Calculated properties

When SiSe [Cmc2₁] is calculated with r²SCAN+rVV10, harmonic, the lowest optical phonon at Γ (negative if imaginary) by r2SCAN is 62 cm⁻¹, the highest phonon at Γ without the LO shift by r2SCAN is 528 cm⁻¹, the lowest phonon among the waves that double the cell (negative if imaginary) by r2SCAN is 19 cm⁻¹, the most imaginary phonon (negative, or 0 if there is none) by r2SCAN is 0 cm⁻¹, the top of the phonon spectrum by r2SCAN is 528 cm⁻¹ and the mean phonon frequency by r2SCAN is 245 cm⁻¹.